Computed values

BaY2Ag3 (P4/mmm); PET-OMat-S (machine-learned potential); lowest ω_opt(Γ) (< 0 if imaginary) 44.41 cm^-1
Mn5Fe2 (C2/c); PBEsol; lowest ω_opt(Γ) (< 0 if imaginary) 154.2 cm^-1
ZrCo2Ni4 (I4/mmm); PBEsol; lowest ω_opt(Γ) (< 0 if imaginary) 133.9 cm^-1
La2AuCu (Pmn2_1); SevenNet-l3i5 (machine-learned potential); lowest ω_opt(Γ) (< 0 if imaginary) 39.33 cm^-1
Ba4SnF10 (I4/m); PBEsol; lowest ω_opt(Γ) (< 0 if imaginary) -52.29 cm^-1
Cu7Al6 (R-3m); EAM (force field); lowest ω_opt(Γ) (< 0 if imaginary) 46.73 cm^-1
CrCuAl (P4/nmm); SevenNet-l3i5 (machine-learned potential); lowest ω_opt(Γ) (< 0 if imaginary) 102.8 cm^-1
Ca2Pd6Sb3 (P-62m); PBEsol; lowest ω_opt(Γ) (< 0 if imaginary) 64.29 cm^-1
CaAuSb (P6_3mc); AM05; lowest ω_opt(Γ) (< 0 if imaginary) 56.07 cm^-1
TiVMoPt (F-43m); PET-MAD-S 1.6 (machine-learned potential); lowest ω_opt(Γ) (< 0 if imaginary) 149.8 cm^-1
LaCo2SiP (I4mm); PBEsol; lowest ω_opt(Γ) (< 0 if imaginary) 151.3 cm^-1
Be4CdTe5 (I-4m2); PBEsol; lowest ω_opt(Γ) (< 0 if imaginary) 39.69 cm^-1
FeCo3Pt (P2_1/m); PET-OMat-S (machine-learned potential); lowest ω_opt(Γ) (< 0 if imaginary) 98.68 cm^-1
Ba3AuAg3 (C2/m); PBEsol; lowest ω_opt(Γ) (< 0 if imaginary) 24.85 cm^-1
ordered MgSe0.8Te0.2 (I-4m2); PBEsol; lowest ω_opt(Γ) (< 0 if imaginary) 40.97 cm^-1; average high-frequency dielectric constant 4.957; n_avg (long-wavelength limit, mean over directions) 2.227
Cs5CuBi2 (R-3m); PBEsol; lowest ω_opt(Γ) (< 0 if imaginary) 24.13 cm^-1